bare Mo(110) surface, full inhibitor layer of p-toluidine (bound by toluidine → C7H8N* + ½ H2), supercell area 1.54 nm², surface density 2.0 molecules per nm² / rev-vdW-DF2//r2SCAN+rVV10 (remark: r2SCAN+rVV10 missed its lab check on layers' densities and losses) / mean reaction energy per molecule: -2.86 eV / reaction energy of putting back the most weakly held molecule: -2.15 eV
amorphous SiO2 with 4.1 OH/nm², full inhibitor layer of benzaldehyde (bound by benzaldehyde + H* → C7H7O*), supercell area 1.45 nm², surface density 3.4 molecules per nm² / ωB97M-V//r2SCAN+rVV10 (remark: r2SCAN+rVV10 missed its lab check on layers' densities and losses; one patch of a glass that a learned potential made; the slab has a lower form; this layer may not form) / mean reaction energy per molecule: -0.72 eV / reaction energy of putting back the most weakly held molecule: -0.64 eV
bare Ru(0001) surface, full inhibitor layer of 1,2-ethanedithiol (bound by ethanedithiol → C2H5S2* + ½ H2), supercell area 1.57 nm², surface density 3.2 molecules per nm² / rev-vdW-DF2//r2SCAN+rVV10 (remark: r2SCAN+rVV10 missed its lab check on layers' densities and losses) / mean reaction energy per molecule: -3.10 eV / reaction energy of putting back the most weakly held molecule: -2.91 eV
bare Cu(111) surface, full inhibitor layer of pyridine (bound by pyridine → C5H4N* + ½ H2), supercell area 1.48 nm², surface density 4.7 molecules per nm² / RPBE//r2SCAN+rVV10 (remark: r2SCAN+rVV10 missed its lab check on layers' densities and losses; the full layer is unfavourable at 200 °C and 100 Pa) / mean reaction energy per molecule: 1.25 eV / reaction energy of putting back the most weakly held molecule: 1.74 eV